r2SCAN + spin-orbit coupling run on KAlH2 (Cmcm) finished: valence-band spin splitting = 0.00 meV, valence-band spin-splitting strength α_v = 0.00 eV Å, spin-splitting energy ΔE (CB) = 0.00 meV, spin-splitting strength α in the conduction band = 0.00 eV Å
r2SCAN + spin-orbit coupling run on RbCaTaS4 (P21/m) finished: valence-band spin splitting = 0.00 meV, valence-band spin-splitting strength α_v = 0.00 eV Å, spin-splitting energy ΔE (CB) = 0.00 meV, spin-splitting strength α in the conduction band = 0.00 eV Å
r2SCAN + spin-orbit coupling run on BiMgF5 (P21/c) finished: valence-band spin splitting = 0.00 meV, valence-band spin-splitting strength α_v = 0.00 eV Å, spin-splitting energy ΔE (CB) = 0.00 meV, spin-splitting strength α in the conduction band = 0.00 eV Å
r2SCAN + spin-orbit coupling run on AgZnRhF6 (P-31c) finished: valence-band spin splitting = 0.00 meV, valence-band spin-splitting strength α_v = 0.00 eV Å, spin-splitting energy ΔE (CB) = 0.00 meV, spin-splitting strength α in the conduction band = 0.00 eV Å
r2SCAN + spin-orbit coupling run on PtBr2 (R-3m) finished: valence-band spin splitting = 0.00 meV, valence-band spin-splitting strength α_v = 0.00 eV Å, spin-splitting energy ΔE (CB) = 0.00 meV, spin-splitting strength α in the conduction band = 0.00 eV Å
r2SCAN + spin-orbit coupling run on Ca4MgSe5 (R-3m) finished: valence-band spin splitting = 0.00 meV, valence-band spin-splitting strength α_v = 0.00 eV Å, spin-splitting energy ΔE (CB) = 0.00 meV, spin-splitting strength α in the conduction band = 0.00 eV Å
r2SCAN + spin-orbit coupling run on GeSb (C2/m) finished: valence-band spin splitting = 0.00 meV, valence-band spin-splitting strength α_v = 0.00 eV Å, spin-splitting energy ΔE (CB) = 0.00 meV, spin-splitting strength α in the conduction band = 0.00 eV Å
r2SCAN + spin-orbit coupling run on C12H10BiBr3N2 (P-1) finished: valence-band spin splitting = 0.00 meV, valence-band spin-splitting strength α_v = 0.00 eV Å, spin-splitting energy ΔE (CB) = 0.00 meV, spin-splitting strength α in the conduction band = 0.00 eV Å
r2SCAN + spin-orbit coupling run on In3AsTe3 (Cm) finished: valence-band spin splitting = 19 meV, valence-band spin-splitting strength α_v = 1.6 eV Å, spin-splitting energy ΔE (CB) = 27 meV, spin-splitting strength α in the conduction band = 1.3 eV Å
r2SCAN + spin-orbit coupling run on Cu6NbVTe8 (P-42m) finished: valence-band spin splitting = 0.00 meV, valence-band spin-splitting strength α_v = 0.15 eV Å, spin-splitting energy ΔE (CB) = 0.00 meV
r2SCAN + spin-orbit coupling run on ordered W0.5Mo0.5Te0.5Se1.5 (P3m1) finished: valence-band spin splitting = 61 meV, valence-band spin-splitting strength α_v = 0.80 eV Å, spin-splitting energy ΔE (CB) = 20 meV
r2SCAN + spin-orbit coupling run on Rb2ZrBr4Cl2 (I4/mmm) finished: valence-band spin splitting = 0.00 meV, valence-band spin-splitting strength α_v = 0.00 eV Å, spin-splitting energy ΔE (CB) = 0.00 meV, spin-splitting strength α in the conduction band = 0.00 eV Å
r2SCAN + spin-orbit coupling run on CaLaMgNbO6 (Cm) finished: valence-band spin splitting = 1 meV, spin-splitting energy ΔE (CB) = 0.00 meV
r2SCAN + spin-orbit coupling run on C9H7NS2 (P21/c) finished: valence-band spin splitting = 0.00 meV, valence-band spin-splitting strength α_v = 0.00 eV Å, spin-splitting energy ΔE (CB) = 0.00 meV, spin-splitting strength α in the conduction band = 0.00 eV Å
r2SCAN + spin-orbit coupling run on K2MgF4 (I4/mmm) finished: valence-band spin splitting = 0.00 meV, valence-band spin-splitting strength α_v = 0.00 eV Å, spin-splitting energy ΔE (CB) = 0.00 meV, spin-splitting strength α in the conduction band = 0.00 eV Å
r2SCAN + spin-orbit coupling run on Cs2SrPbBr6 (P4/mmm) finished: valence-band spin splitting = 0.00 meV, valence-band spin-splitting strength α_v = 0.00 eV Å, spin-splitting energy ΔE (CB) = 0.00 meV, spin-splitting strength α in the conduction band = 0.00 eV Å
r2SCAN + spin-orbit coupling run on Sn6NbOF15 (Cc) finished: valence-band spin splitting = 1 meV, spin-splitting energy ΔE (CB) = 4 meV
r2SCAN + spin-orbit coupling run on NaCeBrCl4 (C2/m) finished: valence-band spin splitting = 0.00 meV, valence-band spin-splitting strength α_v = 0.00 eV Å, spin-splitting energy ΔE (CB) = 0.00 meV, spin-splitting strength α in the conduction band = 0.00 eV Å
r2SCAN + spin-orbit coupling run on LiMg(NH3)2(BH4)3 (P63/m) finished: valence-band spin splitting = 0.00 meV, valence-band spin-splitting strength α_v = 0.00 eV Å, spin-splitting energy ΔE (CB) = 0.00 meV, spin-splitting strength α in the conduction band = 0.00 eV Å
r2SCAN + spin-orbit coupling run on Tl2AsF5 (Cmcm) finished: valence-band spin splitting = 0.00 meV, valence-band spin-splitting strength α_v = 0.00 eV Å, spin-splitting energy ΔE (CB) = 0.00 meV, spin-splitting strength α in the conduction band = 0.00 eV Å
r2SCAN + spin-orbit coupling run on RbPaSe2S (P4/mmm) finished: valence-band spin splitting = 0.00 meV, valence-band spin-splitting strength α_v = 0.00 eV Å, spin-splitting energy ΔE (CB) = 0.00 meV, spin-splitting strength α in the conduction band = 0.00 eV Å
r2SCAN + spin-orbit coupling run on CsBiBe2Br8 (R-3) finished: valence-band spin splitting = 0.00 meV, valence-band spin-splitting strength α_v = 0.00 eV Å, spin-splitting energy ΔE (CB) = 0.00 meV, spin-splitting strength α in the conduction band = 0.00 eV Å
r2SCAN + spin-orbit coupling run on Ba2Se3 (Cmc21) finished: valence-band spin splitting = 0.00 meV, valence-band spin-splitting strength α_v = 0.10 eV Å, spin-splitting energy ΔE (CB) = 1 meV, spin-splitting strength α in the conduction band = 0.13 eV Å
r2SCAN + spin-orbit coupling run on ordered Hf0.75Ti0.25O2 (P-1) finished: valence-band spin splitting = 0.00 meV, valence-band spin-splitting strength α_v = 0.00 eV Å, spin-splitting energy ΔE (CB) = 0.00 meV, spin-splitting strength α in the conduction band = 0.00 eV Å